Calculated properties

- BiHgCaF [P4/nmm]: PET-MAD-S 1.6 (machine-learned potential) (remark: doubtful: it relaxed to a cell whose proportions differ from the given one's by over 8%) elastic constant C11 -59.41 GPa, elastic constant C12 158.7 GPa, elastic constant C13 32.93 GPa, elastic constant C33 42.69 GPa, elastic constant C44 -109.2 GPa
- BiHgSr [P6₃/mmc]: PET-OMAD-S (machine-learned potential) elastic constant C11 56.19 GPa, elastic constant C12 57.34 GPa, elastic constant C13 14.72 GPa, elastic constant C33 33.20 GPa, elastic constant C44 12.63 GPa
- Na2O [P63/mmc]: PBE+D4 (remark: doubtful: the cell is unstable against strain in DFT) elastic constant C11 62.30 GPa, elastic constant C12 91.78 GPa, elastic constant C13 20.45 GPa, elastic constant C33 36.95 GPa, elastic constant C44 31.34 GPa
- Mg₄As₂Se [P6̄m2]: MACE-MPA-0 (machine-learned potential) elastic constant C11 64.57 GPa, elastic constant C12 48.27 GPa, elastic constant C13 20.97 GPa, elastic constant C33 73.26 GPa, elastic constant C44 -0.97 GPa
- Al2PCl [R-3m]: PET-OMAD-S (machine-learned potential) elastic constant C11 75.25 GPa, elastic constant C12 49.43 GPa, elastic constant C13 36.64 GPa, elastic constant C33 56.32 GPa, elastic constant C44 -0.81 GPa
- AgAs3 [Pm-3m]: PET-OMat-S (machine-learned potential) (remark: doubtful: the cell is unstable against strain in DFT) elastic constant C11 52.74 GPa, elastic constant C12 78.10 GPa, elastic constant C44 -10.87 GPa
- Ag₄S₃ [R3̄m]: PET-OMat-S (machine-learned potential) elastic constant C11 77.64 GPa, elastic constant C12 74.69 GPa, elastic constant C13 65.65 GPa, elastic constant C33 80.14 GPa, elastic constant C44 9.01 GPa
- HgScPd₂ [Fm3̄m]: LDA (remark: doubtful: the cell is unstable against strain in DFT) elastic constant C11 138.8 GPa, elastic constant C12 162.9 GPa, elastic constant C44 67.29 GPa
- Ni: PBEsol (remark: doubtful) elastic constant C11 315.9 GPa, elastic constant C12 183.3 GPa [measured: C11 = 246.5 GPa (single crystal, 293 K, adiabatic), C12 = 154.9 GPa (fcc, 298 K)]
- SnZnO₂ [P4mm], pressure: 2 GPa: PBE+D3(BJ) elastic constant C11 98.14 GPa, elastic constant C12 94.83 GPa, elastic constant C13 22.44 GPa, elastic constant C33 36.81 GPa, elastic constant C44 -4.15 GPa
- HfSiO4 [I-4], on the lattice of GeSiO4: SevenNet-0 (machine-learned potential) elastic constant C11 32.84 GPa, elastic constant C12 4.89 GPa, elastic constant C13 14.08 GPa, elastic constant C33 19.51 GPa, elastic constant C44 -7.18 GPa
- MgLi₂Si₂O₆ [R3̄]: rigid-ion Morse (force field) elastic constant C11 196.0 GPa, elastic constant C12 147.9 GPa, elastic constant C13 -5.73 GPa, elastic constant C33 152.2 GPa, elastic constant C44 6.64 GPa
- WGa₃In₃O₁₂ [R3]: PET-OMat-S (machine-learned potential) elastic constant C11 165.1 GPa, elastic constant C12 89.11 GPa, elastic constant C13 118.1 GPa, elastic constant C33 265.4 GPa, elastic constant C44 46.39 GPa
- TaGe [F4̄3m]: PBEsol (remark: doubtful: the cell is unstable against strain in DFT) elastic constant C11 105.3 GPa, elastic constant C12 94.26 GPa, elastic constant C44 -14.57 GPa
- HgTa₃ [Pm3̄m]: PBEsol (remark: doubtful: the cell is unstable against strain in DFT) elastic constant C11 159.4 GPa, elastic constant C12 215.0 GPa, elastic constant C44 74.40 GPa
- Cu₂O [Pn3̄m]: PBE elastic constant C11 107.6 GPa, elastic constant C12 103.8 GPa, elastic constant C44 -0.23 GPa [measured: C11 = 126.1 GPa (cuprite, 293 K), C12 = 100.3 GPa (pulse-echo), C44 = 10.9 GPa (cubic)]
- MgGeZn₂O₄ [P4̄2m]: SevenNet-0 (machine-learned potential) elastic constant C11 119.3 GPa, elastic constant C12 93.02 GPa, elastic constant C13 94.62 GPa, elastic constant C33 128.4 GPa, elastic constant C44 -379.1 GPa
- ordered K₀.₅Na₀.₅O₄I [R3̄m]: SevenNet-l3i5+D3(BJ) (machine-learned potential) (remark: doubtful: the cell is unstable against strain in DFT) elastic constant C11 30.12 GPa, elastic constant C12 6.79 GPa, elastic constant C13 8.10 GPa, elastic constant C33 50.53 GPa, elastic constant C44 -6.23 GPa
- BiGaPAs [P3m1]: PET-OMat-S (machine-learned potential) elastic constant C11 85.99 GPa, elastic constant C12 25.48 GPa, elastic constant C13 13.57 GPa, elastic constant C33 34.75 GPa, elastic constant C44 -7.86 GPa
- IrNiSi [F-43m], on the lattice of CoNiSi: SevenNet-l3i5 (machine-learned potential) elastic constant C11 520.0 GPa, elastic constant C12 474.9 GPa, elastic constant C44 -5.91 GPa
- V₆SbN₂ [P312]: PET-OMAD-S (machine-learned potential) elastic constant C11 209.4 GPa, elastic constant C12 209.0 GPa, elastic constant C13 151.7 GPa, elastic constant C33 302.0 GPa, elastic constant C44 82.23 GPa
- ZrCs₂F₄Br₂ [P4/mmm]: PET-MAD-S 1.6 (machine-learned potential) elastic constant C11 69.68 GPa, elastic constant C12 19.17 GPa, elastic constant C13 9.73 GPa, elastic constant C33 22.02 GPa, elastic constant C44 10.27 GPa
- InScSe₂Te [R3m]: PBE+D3(BJ) (remark: doubtful: the cell is unstable against strain in DFT) elastic constant C11 71.35 GPa, elastic constant C12 46.42 GPa, elastic constant C13 20.43 GPa, elastic constant C33 51.64 GPa, elastic constant C44 2.32 GPa
- SnO2 [P42/nmc]: PBEsol (remark: doubtful: the cell is unstable against strain in DFT) elastic constant C11 274.1 GPa, elastic constant C12 249.6 GPa, elastic constant C13 75.94 GPa, elastic constant C33 211.4 GPa, elastic constant C44 -16.21 GPa